{"compound": "Al(C2H5)F* → Al(C2H5)* + F* on Al/Ni-terminated NiAl(110)", "method": "rev-vdW-DF2", "stretched Al-F bond length in the TS geometry (bond breaking) [angstrom]": 2.77, "transition-state imaginary-mode wavenumber with immobile slab atoms, sign dropped [cm⁻¹]": 60, "net atomic Bader charges summed over the adsorbate in the transition state [e]": 0.03, "ZPE(TS) − ZPE(reactant state) [eV]": -0.02}